Calculated properties

At the HSE06 on r²SCAN geometries level, an O atom (bonded to 2 In and 1 Ga; to 2 In, 1 Ga and 1 Zn without the defect; 3.29 Å from the defect) at an O vacancy (charge 0; the missing O was bonded to 1 In, 1 Ga and 1 Zn; nearest metals Zn at 1.3 Å, Ga at 2.0 Å, In at 2.4 Å, Ga at 3.2 Å and Ga at 3.5 Å) in amorphous InGaZnO4 cooled from the melt at 270 K/ps (remark: such values missed their lab check; a learned potential made the glass) shows an electric quadrupole coupling constant C_Q of the O-17 nucleus of -3.45 MHz.